Simulation summary

1. HfZrTiNiPd₃As₄ (Pm): r2SCAN nearest neighbours (Ni–As) 2.40 Å, nearest neighbours (Pd–As) 2.47 Å, nearest neighbours (Ti–As) 2.49 Å, nearest neighbours (Zr–As) 2.72 Å, nearest neighbours (Hf–As) 2.74 Å
2. Tl₅Ca₃Br₁₂ (P6̄2m): r2SCAN+rVV10 nearest neighbours (Ca–Br) 2.86 Å, nearest neighbours (Tl–Br) 3.23 Å
3. Rb₂NaAmCl₆ (C2/m): r2SCAN+rVV10 nearest neighbours (Am–Cl) 2.69 Å, nearest neighbours (Na–Cl) 2.72 Å, nearest neighbours (Rb–Cl) 3.25 Å
4. La₄ZnGeO (Cmcm): r2SCAN nearest neighbours (La–O) 2.43 Å, nearest neighbours (La–Ge) 3.01 Å, nearest neighbours (La–Zn) 3.04 Å
5. Ra2SbI (R-3m): r2SCAN+rVV10 nearest neighbours (Ra–Sb) 3.52 Å, nearest neighbours (Ra–I) 3.82 Å
6. WMo₂Cr₃ (Cmmm): r2SCAN nearest neighbours (Mo–Cr) 2.60 Å, nearest neighbours (W–Cr) 2.61 Å
7. Hf₅MnCo₆ (Immm): r2SCAN nearest neighbours (Hf–Co) 2.65 Å, nearest neighbours (Mn–Co) 2.72 Å
8. CuCd(AsO₄)(OH) (Pnma): r2SCAN nearest neighbours (H–O) 0.99 Å, nearest neighbours (As–O) 1.68 Å, nearest neighbours (Cu–O) 1.89 Å, nearest neighbours (Cd–O) 2.25 Å
9. SrIrPdSi₂ (I4̄m2): r2SCAN nearest neighbours (Ir–Si) 2.43 Å, nearest neighbours (Pd–Si) 2.43 Å, nearest neighbours (Sr–Si) 3.25 Å
10. Zr₃Ti₂Ni₃ (P6₃/mcm): r2SCAN nearest neighbours (Ti–Ti) 2.47 Å, nearest neighbours (Zr–Ni) 2.61 Å
11. Ba₄NiAu (C2/c): r2SCAN nearest neighbours (Ba–Ni) 2.90 Å, nearest neighbours (Ba–Au) 3.35 Å
12. C₁₄H₃₄N₁₂O₁₂S₄ (P1̄): r2SCAN+rVV10 nearest neighbours (H–N) 1.01 Å, nearest neighbours (C–H) 1.08 Å, nearest neighbours (C–N) 1.32 Å, nearest neighbours (C–C) 1.39 Å, nearest neighbours (O–S) 1.46 Å
13. WMnB₂ (Amm2): r2SCAN nearest neighbours (B–B) 1.83 Å, nearest neighbours (Mn–B) 2.26 Å, nearest neighbours (W–B) 2.28 Å
14. Al₂GeS₄ (Cccm): r2SCAN nearest neighbours (Al–S) 2.25 Å, nearest neighbours (Ge–S) 2.93 Å
15. Sc₅HfAl₂ (Pbam): r2SCAN nearest neighbours (Sc–Al) 3.08 Å, nearest neighbours (Hf–Al) 3.09 Å, nearest neighbours (Sc–Sc) 3.10 Å
16. V₃Ni₁₂Zn (P4/mmm): r2SCAN nearest neighbours (V–Ni) 2.40 Å, nearest neighbours (Ni–Ni) 2.46 Å, nearest neighbours (Ni–Zn) 2.49 Å
17. AgAu₈Ge₂ (C2/m): r2SCAN nearest neighbours (Au–Ge) 2.53 Å, nearest neighbours (Ag–Au) 2.88 Å
18. La₂Ir₃PtSb₄ (P4̄m2): r2SCAN nearest neighbours (Ir–Sb) 2.59 Å, nearest neighbours (Pt–Sb) 2.68 Å, nearest neighbours (La–Ir) 3.44 Å
19. Mn₂CoZnN (P4/mmm): r2SCAN nearest neighbours (Co–N) 1.88 Å, nearest neighbours (Mn–N) 1.97 Å, nearest neighbours (Mn–Zn) 2.72 Å
20. LaAu4Sb (F-43m): r2SCAN nearest neighbours (Au–Au) 2.84 Å, nearest neighbours (Au–Sb) 3.34 Å, nearest neighbours (La–Au) 3.34 Å
21. K₅NaO₃ (C2/m): r2SCAN nearest neighbours (Na–O) 2.34 Å, nearest neighbours (K–O) 2.55 Å
22. HfNi₂Cu (Pmmn): r2SCAN nearest neighbours (Ni–Cu) 2.49 Å, nearest neighbours (Hf–Ni) 2.62 Å
23. AgMgIrCl₆ (P3̄1c): r2SCAN nearest neighbours (Ir–Cl) 2.36 Å, nearest neighbours (Mg–Cl) 2.50 Å, nearest neighbours (Ag–Cl) 2.75 Å
24. Rb₂Nb₃Cl₉ (C2/m): r2SCAN+rVV10 nearest neighbours (Nb–Cl) 2.46 Å, nearest neighbours (Rb–Cl) 3.13 Å